Calculated properties

1. InGaZnO4 in a low-density amorphous state at 4.75 g/cm³, Zn atom (bonded to 4 O; 2.98 Å from the defect) at an O vacancy holding two H (charge +2; as one H on metal and a hydroxyl; the missing O was bonded to 2 In and 1 Zn; nearest metals In at 2.0 Å, Zn at 2.5 Å, Zn at 2.8 Å, Zn at 3.7 Å and Ga at 4.0 Å): r²SCAN (remark: not checked against measurements; a learned potential made the glass; includes a lasting rearrangement of the glass; without the cell's charged background, about 0.2 eV higher per unit of positive charge; with the core hole its sign may differ) ΔEB(Zn 1s, initial state) with respect to the pristine-film Zn average -0.28 eV, initial-state contribution to the Zn 1s binding energy shift, referenced to the same atom with no defect present 0.25 eV
2. gaseous LaCl2(NCO), name: dichloro(isocyanato)lanthanum: r²SCAN-D4//ωB97X-D3(BJ) (remark: not checked against measurements) vertical ionization energy 9.93 eV, first adiabatic ionization energy 9.57 eV, vertical electron affinity (VEA) 1.46 eV, adiabatic electron affinity 1.53 eV, vertical electron detachment energy of the anion 1.70 eV
3. diamond cubic elemental silicon, N in an interstitial position adjacent to O in an interstitial position (N_i–O_i), charge 0, spin 1/2, about Cs symmetry, nucleus: Si with 1 N at 1.72 Å and 2 Si at 2.29 Å, with the most spin: DD-PBE0 on HSE06 geometries (remark: this charge is never the stable one; the isotropic part lacks core polarization) A_iso(²⁹Si) -155 MHz, A_dip(²⁹Si) (A∥ = A_iso + 2A_dip) -45.2 MHz
4. 4H-carborundum, H in an interstitial position adjacent to N in an interstitial position (H_i–N_i), 4H polytype, charge +1, spin 1/2, about Cs symmetry, nucleus: H with 1 C at 1.09 Å, part of the defect, 1.98 Å from the atom with the most spin: DD-PBE0 on HSE06 geometries isotropic ¹H HFCC a_iso -11.6 MHz, ¹H anisotropic hyperfine constant b (A∥ = a + 2b) 5.54 MHz, spin-up minus spin-down electron count in the atom's Voronoi cell 0.009 electrons